DFT results

Compound	Symmetry	System	Theory	Remark	Result
Mg2V3O8	C2/m	(100) surface, 9.8 Å film	PBEsol	-	valence band maximum below the vacuum level 3.12 eV
Sc4CS3	I4/mmm, tetragonal	-	r²SCAN	-	formation enthalpy -1.84 eV atom⁻¹
In4GeS3	I4/mmm	neutral In vacancy (next to 2 Ge and 4 S), 32-atom cell, from the pure elements	r²SCAN	-	formation energy 0.83 eV
TaW3	P4/mmm	Zr substituting for Ta, 1 in 8	r2SCAN+SOC	doubtful: it includes the strain energy of another functional's geometry	energy of substitution 0.93 eV